Simulation summary

HSE06-D3(BJ)//r2SCAN+rVV10 with a ωB97M-V cluster correction run on α-quartz SiO₂(0001) slab at a geminal hydroxyl coverage of 9.7 OH/nm², etch step (*O)2SiF2 + HCl(g) + NH3(g) → (*O)SiClF2 + *OH + NH3(g) (HCl breaking the Si-O back bond, with NH3 as the proton's relay), 1.44 nm² cell (remark: r2SCAN+rVV10 missed its lab check on barriers; a higher saddle may lie on the way; the saddle covers only a later part of the step; the saddle covers only part of the step) finished: reverse barrier (from the adsorbed products) = 0.20 eV